DFT results

r²SCAN+D3(BJ) run on monoclinic Ga5Al3P8 in Cm, monoclinic, point defect S_P (site 4 of 8), 1 of 16 replaced finished: substitution energy E_sub = 0.47 eV
N12 run on Ag3MnP2O8 in P-1 finished: calculated largest gap near EF = 1.017 eV, calculated highest occupied to lowest unoccupied eigenvalue gap = 1.017 eV